Computed values

At the PBEsol level, Ag5Ga4Zn2 in C2/m shows a lowest zone-center optical phonon frequency (negative if imaginary) of 45.98 cm^-1.
At the HSE06 level, As2LaLi3 (10-10) in P-3m1 (d_slab = 7.5 Å) shows an electron affinity (EA) of 2.97 eV.
At the MS1 level, substitutional P on the C site (PC) (next to 6 Hf) in C5Hf2Nb2W in R3m (1 out of 20) (remark: doubtful: it includes the strain energy of another functional's geometry) shows a substitutional energy of 1.26 eV.
At the optB86b-vdW level, CrPdAg2 in P4/mmm shows a magnetic moment per atom of 1.08 Bohr magnetons per atom.
According to r2SCAN, AuV8 (110) in I4/mmm (d_slab = 12.5 Å) has a mean nearest-neighbour distance of 2.544 Å, a film thickness (nucleus to nucleus) of 10.70 Å and a shortest interatomic distance of 2.444 Å.
At the r2SCAN level, Cd substituting for Pb (6-fold site) in Pb3O4 in P42/mbc (1 in 12) shows a lattice constant a of 8.771 Å, a c-axis lattice parameter of 6.714 Å, a mean dopant-site bond length (CN = 6) of 2.300 Å and a per-atom volume change ΔV/V_0 of -1.740 %.
According to r2SCAN, Co5W (10-10) in P-62m (d_slab = 11.3 Å) has a theoretical VBM–CBM gap of 0.00 eV.
According to LDA, a neutral H interstitial (H_i) in As4In7P3 in Imm2 (28-atom supercell, referenced to the pure elements) (remark: doubtful: it includes the strain energy of another functional's geometry) has a formation enthalpy of 0.93 eV.
At the r2SCAN level, CoFe3Pt4 (110) in P4/mmm (d_slab = 5.7 Å) shows a magnetic moment per atom of 1.69 Bohr magnetons per atom.
According to vdW-DF-cx, K2NbO6Ti in P4mm has an electronic density of states near the Fermi level (within about 0.4 eV) of 0.462 states/eV per atom and a largest atomic spin magnetic moment of 0.001 μ_B.
At the r²SCAN+rVV10 level, Cd4HgS4Se in Cm shows a cell volume per atom of 25.8 A^3/atom.
At the MACE-MPA-0 (machine-learned potential) level, Al2MoTi3 (10-10) in P-3m1 (d_slab = 7.7 Å) shows a surface formation energy of 1.97 J/m2.
At the HSE06 level, the (100) surface of V3Ru4Ni in I4/mmm (8.4 Å film) (remark: doubtful: it includes the strain energy of another functional's geometry) shows a surface formation energy of 2.95 J/m2.
At the r²SCAN+rVV10 level, a 2D sheet of ordered W0.5Mo0.5S1.5Se0.5 in C2/m (1 ML) (remark: doubtful) shows a direction-averaged hole mass m_h (harmonic mean) of 0.490 m₀.
At the v2-sregTM level, Ti2NbMo3N6 in R3 shows an electronic density of states near the Fermi level (within about 0.4 eV) of 0.353 states/eV per atom.
At the MS1 level, AuNi4S8 in F-43m shows an electronic density of states near the Fermi level (within about 0.4 eV) of 0.491 states/eV per atom.
According to r2SCAN, Pt4Si3Sr2 in I-4m2 has an electronic density of states near the Fermi level (within about 0.2 eV) of 0.564 states/eV per atom.
According to r2SCAN, a neutral Hf-on-Nb antisite (site 2 of 5) in HfNb11 in C2/m (36-atom cell, Nb-rich) has a formation enthalpy of -0.05 eV.
According to HSE06, the (11-20) surface of Sc3HfC2S2 in P3m1 (6.8 Å film) (remark: doubtful: it includes the strain energy of another functional's geometry) has a surface formation energy of 1.97 J/m2.
At the r2SCAN level, Pt3Ti2Zn2 (10-11) in R-3m (d_slab = 11.2 Å) shows a surface formation energy of 1.88 J/m2.
At the optB88-vdW level, the (110) surface of La2RhPdGe4 in Amm2 (6.2 Å film) shows a vacuum work function of 3.87 eV.
Measurements on C3Mg2 (Pnnm) find a formation enthalpy of 79.5 kJ/mol (298 K). According to LDA, C3Mg2 in Pnnm has a ΔE_f of 0.27 eV atom⁻¹.
At the LDA level, ordered MgSe0.5Te0.5 (11-20) in R-3m (d_slab = 8.0 Å) shows an electron affinity (EA) of 3.93 eV.
According to r2SCAN, substitutional Al on the Zn site (AlZn) in La6Ru2Zn in C2/m (1 out of 4) has a lattice constant a of 10.48 Å, a cell parameter along the b axis of 5.304 Å, a c-axis lattice parameter of 9.255 Å, a mean dopant-site bond length (CN = 8) of 3.389 Å and a per-atom volume change ΔV/V_0 of 0.331 %.